{"formula": "a single In adatom at a close-packed step of Ir(100)", "xc": "transition-state theory on RPBE with r2SCAN+rVV10's prefactor", "remark": "the same calculation in r2SCAN+rVV10 missed its lab check on barriers", "rate constant k(25 °C) per path for descent of the step by hopping [s⁻¹]": 140, "rate constant k(100 °C) per path for descent of the step by hopping [s⁻¹]": 18000, "rate constant k(250 °C) per path for descent of the step by hopping [s⁻¹]": 4.5e+06, "rate constant k(400 °C) per path for descent of the step by hopping [s⁻¹]": 9.6e+07}